Computed values

Compound, Method, Remark, "Migration barrier Em, [1-10] direction [eV]", "Migration barrier Em, [11-1] direction [eV]", Lowest-direction migration energy relative to bulk [eV], "Migration barrier in the easiest direction minus the bulk's, plus the segregation energy [eV]"
Ir vacancy diffusion along the Σ3(112)[1-10] symmetric tilt grain boundary in CsCl-type IrAl, PBEsol, not checked against measurements, 3.60, 3.92, -0.98, -0.76